## Pt-Cd compound Pt3Cd7 (No. 146), neutral platinum vacancy
r2SCAN results
ΔM_tot per vacancy: 0.00 μB

## LiAgSiS3 (Cc)
r²SCAN+rVV10 results
E_f: -0.83 eV atom⁻¹

## Nd2TbTaN4 (C2/c)
PBEsol results
mass density: 10.14 g/cm³
energy relative to the most stable decomposition products: 20 meV atom⁻¹
N(EF): 0.23 per eV per atom

## AlGeSe (No. 166), (0001) slab, against: TiO2
HSE06, as a correction to r²SCAN+rVV10 results
ionisation potential at the HSE06 level: 4.73 eV
electron affinity χ calculated with HSE06: 3.35 eV

## zirconium niobium nitride ZrNb2N4 (No. 194)
r2SCAN results
volume: 10.9 Å3/atom

## AlLiO4Si (No. 62)
r2SCAN results
mass density: 3.31 g/cm³
energy relative to the most stable decomposition products: 50 meV atom⁻¹
crystal binding energy relative to isolated atoms: 6.02 eV atom⁻¹
observed: AlLiO4Si (low eucryptite, trigonal): density 2.67 g/cm³ (293 K)

## zinc beryllium telluride Zn3BeTe4 (No. 63)
HSE06 with spin-orbit coupling results
calculated energy gap: 2.07 eV

## yttrium magnesium gallium oxide YMgGaO4 (No. 62)
HSE06 results
calculated energy gap: 5.61 eV

## LuPuO4 (Fddd)
HSE06 results
calculated energy gap: 2.26 eV

## aluminum titanate (No. 15)
r2SCAN results
mass density: 4.03 g/cm³
energy relative to the most stable decomposition products: 56 meV atom⁻¹
crystal binding energy relative to isolated atoms: 6.51 eV atom⁻¹
observed: Al2TiO5 (Cmcm): density 3.68 g/cm³

## Ti-Ir compound TiIr (No. 65)
r2SCAN results
E_f: -0.96 eV atom⁻¹

## HfZnSi (I4/mmm)
r2SCAN results
mass density: 9.38 g/cm³
crystal binding energy relative to isolated atoms: 4.67 eV atom⁻¹
N(EF): 0.371 per eV per atom